Simulation summary

Within GGA-PBEsol, AgBi2S3Br (010) [#11] (t_film = 10.0 Å) is found to have a conduction band minimum below the vacuum level of 4.19 eV. CdZnNCl (11-20) [#160] (t_film = 6.9 Å) was studied in PBE+D3, where its conduction band minimum below the vacuum level equals 3.52 eV. The (010) surface of MgZnO2 [Pmmn] (4.2 Å film) was studied in revPBE+D3(BJ), where its conduction band minimum below the vacuum level equals 2.88 eV. The (010) surface of GeSiO4 [Cmmm] (9.2 Å film) was studied in HSE06@PBE, where its conduction band minimum below the vacuum level equals 4.98 eV.